First-principles data

compound  space group  method  ε1 at 633 nm  imaginary part of the dielectric function at 633 nm
NbNiSn  #216  r2SCAN  36  13
La₃PdGa₁₀  #47  r2SCAN  0.15  23
TiFe₄Ga  #216  r2SCAN  3.2  28
Ti₂Ta₂Nb₃  #12  r2SCAN  -6.9  13
CuPdIrS₄  #74  r2SCAN  5.6  11
Ti2IrPtCu2In2  P-4m2  r2SCAN  1.2  24
SrPd₂In  #166  r2SCAN  -3.3  6.6
SrNiPdAs2  I-4m2  r2SCAN  -1.1  12